First-principles data

Task: estimate the OFR2 result for V_La[0] in orthorhombic La2RhNi8Al (Cmmm) (36 atoms per supercell).
Answer: mean density of states in a window of roughly ±0.4 eV centred on EF 1.183 states/eV per atom

Task: estimate the DFT (LDA) result for La5PSb4 (I4/mmm).
Answer: mean density of states in a window of roughly ±0.2 eV centred on EF 0.130 states/eV per atom

Q: What does vdW-DF give for monoclinic Co3Ni2O8 (C2/m)?
A: The mean density of states in a window of roughly ±0.4 eV centred on EF is 0.594 states/eV per atom, the spin polarization ratio near the Fermi energy is -4.18 % and the largest local magnetic moment (spin contribution) is 1.179 μB.

Task: estimate the DFT-HSE06 result for Se_Cl (site 1 of 2) in tetragonal Fr2TaSCl5 (I4mm) (1 out of 20) (remark: doubtful).
Answer: calculated maximum bandgap in the neighbourhood of the Fermi energy 1.504 eV